Computed values

Crystal & Case & Functional & Remark & Minimum energy thermochemically required for the reaction at 0 K [eV] \\
\hline
dissociative attachment process e + CrOCl$_{4}$ → Cl⁻ + CrOCl$_{3}$ in the gas phase & - & ωB97M-V//ωB97X-D3(BJ) & not checked against measurements; spin-contaminated & -3.03 \\
gas-phase dissociative ionization e⁻ + TaCl5(py) → TaCl4(py) + Cl⁺ + 2 e⁻ & py: pyridine & PBE0-D3(BJ)//ωB97X-D3(BJ) & not checked against measurements & 16.70 \\